DFT results

Formula	Symmetry	Functional	Electron occupation of the 6d subshell per thorium atom	Electron occupation of the 5f subshell per thorium atom	Th 5f-band center vs. VBM (occupied states) [eV]	Electron occupation of the 5p subshell per iodine atom	I 5p-band center vs. VBM (occupied states) [eV]
I7Na3Th	Cm	r²SCAN+rVV10	2.2	0.6	-1.09	5.4	-1.35